Computed values

| Crystal | Symmetry | System | Functional | Result |
|---|---|---|---|---|
| Cd₄SnSiO₈ | No. 82 | uniaxial strain ∥ [001]: -0.75% | PBE | strain energy per atom 0.150 meV atom⁻¹; uniaxial stress σ (positive in tension) -0.415 GPa |
| HfZrN2 | P4/nmm | -3.6% biaxial strain in the (110) plane, other dimensions held | PET-MAD-S 1.6 (machine-learned potential) | strain energy per atom 63.56 meV atom⁻¹; mean in-plane normal stress in the tension-positive convention -26.51 GPa |